DFT results

- amorphous SiO2 slab bearing 4.1 OH per square nanometer of surface, band of the rock of CH3 bonded to Si (the 2nd highest in wavenumber of 3 such; one mode per cell) at the reacting site after the step O-H* + O-SiMe2(NMe2)* → (O)2SiMe2* + HNMe2 (earlier: SiMe2(NMe2)2 binds at O-H and loses NMe2 as HNMe2), 1.5 nm² cell: GGA-PBEsol (remark: not checked against measurements; one small patch, and a learned potential made the glass; the product may have lower forms; rough, from few k-points) per-cell infrared absorption intensity summed over x and y in the surface plane 2.7 km/mol